gaseous Hf(NEtMe)⁺, singlet, cation of: (ethylmethylamido)hafnium by ωB97M-V//ωB97X-D3(BJ) → singlet–triplet electronic energy gap (E_T − E_S) 0.60 eV